Calculated properties

Crystal & Case & Functional & Remark & Result \\
\hline
Hf-doped CaTiO₃ perovskite (7 Hf replacing Ti per 8 f.u.) & single quasi-random supercell, zero stress & r2SCAN+rVV10 & not checked against measurements & ΔE_f w.r.t. 0.125 CaTiO₃ + 0.875 CaHfO₃ (both perovskite) 35.2 meV per formula unit \\
aqueous-phase scission of the silicon–oxygen bond in Si(OH)F₂-OSiH₃ (a molecular model for SiO₂) by HCl & 1 M pre-complexed etchant, +3 explicit H2O, associative route, alternative to the lowest route found & ωB97M-V/C-PCM//B3LYP-D4 & this method missed its lab check & Gibbs free energy barrier at 25 °C (largest rise from the reactants or any preceding minimum) 83.2 kJ mol⁻¹ \\
gaseous Ti(NMe2)4 & name: tetrakis(dimethylamido)titanium (TDMAT) & ωB97M-V without VV10//ωB97X-D3(BJ) & not checked against measurements & electronic contribution to the mean static polarizability 27.4 Å3 \\
bare W(110) & reaction HfCl4 → HfCl3* + Cl* at a full inhibitor layer of (dimethylamino)trimethylsilane (bound by SiMe3(NMe2) → SiC5H14N* + ½ H2; 2.0 per nm²), less one molecule per cell,, 1.48 nm² cell, gas at 10 Pa & transition-state theory on optB88-vdW//r2SCAN+rVV10 & not checked against measurements; the product can fall back, so it assumes a further step that takes 1 s; with estimated vibrations & log₁₀ of the net reaction rate per surface site (s⁻¹) at 150 °C, side reactions ignored -2.7; log₁₀ of the net reaction rate per surface site (s⁻¹) at 250 °C, side reactions ignored -2.1; log₁₀ of the net reaction rate per surface site (s⁻¹) at 350 °C, side reactions ignored -1.7 \\